Computed values

Q: What does GGA-PBEsol give for hexagonal VNb2Ta2N5 (P-6m2)?
A: The density of states N(E) averaged over approximately EF ± 0.4 eV is 0.152 states/eV per atom.

Task: estimate the HSE06 result for a W-for-Nb substitution (12-fold site) in tetragonal Nb5Se4 (I4/m) (sublattice concentration 1/15) (remark: doubtful: the average over energy may be far from the value at the Fermi level itself, and can even change the other way).
Answer: density of states N(E) averaged over approximately EF ± 0.4 eV 0.404 states/eV per atom

Q: What does r2SCAN+rVV10 give for Sn substituting for Zr in Zr2ZnN (R-3m) (1 in 14)?
A: The density of states N(E) averaged over approximately EF ± 0.4 eV is 0.439 states/eV per atom.

Task: estimate the HSEsol result for a Pd-for-Pt substitution in hexagonal Pt2YGe (P6_3/mmc) (sublattice concentration 1/16).
Answer: density of states N(E) averaged over approximately EF ± 0.4 eV 0.280 states/eV per atom